First-principles data

At the r2SCAN level, a neutral missing B atom (V_B) (4-fold site) in B3Ir (space group P-6m2, hexagonal) (72-atom cell) shows an average outward displacement of the defect's nearest neighbors of -0.782 Å and a largest host-atom relaxation distance of 0.782 Å.